the tetragonal Sr2TeH2(100) surface in I4/mmm (10.3 Å film) was studied in r²SCAN+D3(BJ)-ATM+SOC (remark: doubtful: it includes the strain energy of another functional's geometry), where its surface energy per unit area equals 1.08 J m-2.
the rhombohedral LaAg2Zn(11-20) surface in R-3m (4.6 Å film) was studied in rev-vdW-DF2 (remark: doubtful: it includes the strain energy of another functional's geometry), where its surface energy per unit area equals 0.96 J m-2.
the tetragonal Pd4Au3Al(100) surface in I4/mmm (8.2 Å film) was studied in GGA-PBEsol, where its surface energy per unit area equals 1.55 J m-2.
the rhombohedral CaCu2Si(10-10) surface in R-3m (5.9 Å film) was studied in r2SCAN meta-GGA, where its surface energy per unit area equals 1.47 J m-2.
the tetragonal TiNbGe(101) surface in P4/nmm (9.7 Å film) was studied in WC (remark: doubtful: it includes the strain energy of another functional's geometry), where its surface energy per unit area equals 2.68 J m-2.
the orthorhombic CaPdAs2(001) surface in Cmcm (9.3 Å film) was studied in PET-OMat-S (machine-learned potential), where its surface energy per unit area equals 0.54 J m-2.
Within GGA-PBEsol, the (001) surface of GaVO4 in C2/m (12.4 Å film) is found to have a surface energy per unit area of 0.38 J m-2.
Within HSE06 hybrid DFT, the tetragonal AuCu2Zn(100) surface in I-4m2 (3.8 Å film) (remark: doubtful: it includes the strain energy of another functional's geometry) is found to have a surface energy per unit area of 1.23 J m-2.
Within HSE06 hybrid DFT, the (010) surface of MgHg2SSe2 in Cmc21 (10.9 Å film) is found to have a surface energy per unit area of 0.26 J m-2.
the cubic MnRuIrGe(110) surface in F-43m (6.3 Å film) was studied in GGA-PBEsol, where its surface energy per unit area equals 1.94 J m-2.
The (11-20) surface of Mg2Cd2S3Te in P3m1 (6.3 Å film) was studied in DFT-LDA (remark: doubtful: it includes the strain energy of another functional's geometry), where its surface energy per unit area equals 0.52 J m-2.
the tetragonal Cs5AgBr4(110) surface in I4/mmm (10.8 Å film) was studied in GGA-PBEsol, where its surface energy per unit area equals 0.09 J m-2.
Within r²SCAN+SOC, the orthorhombic TaPd2(010) surface in Immm (5.8 Å film) (remark: doubtful: it includes the strain energy of another functional's geometry) is found to have a surface energy per unit area of 2.66 J m-2.
Within PET-OMat-S (machine-learned potential), the hexagonal CoCu2(11-20) surface in P-6m2 (6.2 Å film) is found to have a surface energy per unit area of 1.87 J m-2.
Within GGA-PBEsol, the tetragonal MnN(110) surface in I4/m (15.8 Å film) is found to have a surface energy per unit area of 1.00 J m-2.
the cubic K2LaO6At(110) surface in Fm-3m (9.2 Å film) was studied in r2SCAN meta-GGA, where its surface energy per unit area equals 1.02 J m-2.
the hexagonal La2Zn3Al6(10-10) surface in P-62m (20.1 Å film) was studied in PET-OMat-S (machine-learned potential), where its surface energy per unit area equals 1.09 J m-2.
Within PET-OMAD-S (machine-learned potential), the (100) surface of SrAs in Immm (6.9 Å film) is found to have a surface energy per unit area of 0.62 J m-2.
the cubic NbFeIrAl(110) surface in F-43m (6.4 Å film) was studied in r2SCAN meta-GGA, where its surface energy per unit area equals 2.14 J m-2.
the rhombohedral La2AsTe(11-20) surface in R-3m (11.0 Å film) was studied in HSE12 (remark: doubtful: it includes the strain energy of another functional's geometry), where its surface energy per unit area equals 0.97 J m-2.
The (110) surface of HgSb2 in I41/amd (6.2 Å film) was studied in GGA-PBEsol, where its surface energy per unit area equals 0.62 J m-2.
The (11-20) surface of In3GaAs4 in P3m1 (4.2 Å film) was studied in r2SCAN meta-GGA, where its surface energy per unit area equals 0.43 J m-2.
Within GGA-PBEsol, the hexagonal PtAu(10-10) surface in P63/mmc (12.1 Å film) is found to have a surface energy per unit area of 1.26 J m-2.
Within PET-OMat-S (machine-learned potential), the orthorhombic VB(001) surface in Pnma (8.5 Å film) is found to have a surface energy per unit area of 3.84 J m-2.